Computed values

1. Mn3CrSe6 [R-3]: r2SCAN energy of formation -0.78 eV per atom
2. willemite (zinc orthosilicate), gap: own, wavelength: 589, thickness: 500: r2SCAN calculated height of the onset of absorption above the band gap 0.35 eV, calculated Kane energy of the transition across the least direct gap 0.00 eV, refractive index at 589 nm 1.76, birefringence at 589 nm 0.022 [experiment: refractive index 1.691 (willemite, at 589 nm), size of the birefringence 0.02 (rhombohedral)]
3. AgCdAlTe₃ (silver cadmium aluminum telluride) [I-42d]: r2SCAN, of the electrons alone, at long wavelengths birefringence 0.023, refractive index 2.751
4. LaHBr2 [P63/mmc]: r2SCAN+rVV10, harmonic lowest optical phonon at Γ (negative if imaginary) by r2SCAN 19 cm⁻¹, highest phonon at Γ without the LO shift by r2SCAN 1019 cm⁻¹, lowest phonon among the waves that double the cell (negative if imaginary) by r2SCAN 13 cm⁻¹, most imaginary phonon (negative, or 0 if there is none) by r2SCAN 0 cm⁻¹, top of the phonon spectrum by r2SCAN 1124 cm⁻¹, mean phonon frequency by r2SCAN 322 cm⁻¹
5. intermetallic LaAg₆Ga₂ [P4/mmm]: Meep, on r2SCAN wire-grid extinction ratio at 193 nm 8.6 dB, wire-grid transmittance at 193 nm 23 %
6. intermetallic HfRuGa [P-62m], (10-11) face: r2SCAN surface energy 2.26 J/m²
7. Li4Ba3Bi4 [Immm]: r2SCAN, from the Fermi surface mean plasma frequency 1.24 eV
8. LiCa₂CuN₂ (lithium calcium copper nitride) [P4₂/mnm]: r2SCAN+rVV10 net moment 0.00 μB per atom
9. CdZn₃Se₄ (cadmium zinc selenide) [P-43m]: r2SCAN lattice thermal conductivity in its best direction at 300 K by the Boltzmann equation in r2SCAN 8.30 W/(m K), rise in the lattice thermal conductivity in r2SCAN at 300 K with one isotope of each element 2.68 %
10. intermetallic YbNi₄Cd [F-43m], (111) face: r2SCAN surface energy 1.77 J/m²
11. LiScO2 [R-3m]: r2SCAN electronic permittivity by r2SCAN 3.84
12. TlIn5S8 [Cm]: an optimally tuned hybrid (PBE-based) tuned share of exact exchange at short range 23.8 %, spread of the Wannier function that it's tuned on 2.56 Å²